Calculated properties

## a-HfO2/crystalline MoRh interface, interfacial oxygen 2 nm⁻²
r²SCAN results
remark: a learned potential made the glass; this method failed its lab check
Φm,eff: 4.516 eV

## a-HfO2/largely disordered LaW interface, interfacial oxygen 4.5 nm⁻²
r²SCAN results
remark: a learned potential made the glass; this method failed its lab check
Φm,eff: 3.468 eV